formula & case & theory & closest nonbonded H···H contact between adsorbate and surface [angstrom] \\
\hline
Ta(NtBu)(NEt2)3 adsorbed on Si(111), with one CH3 on each top Si atom & coverage 0.65 per nm², intact & r2SCAN+rVV10 & 2.24 \\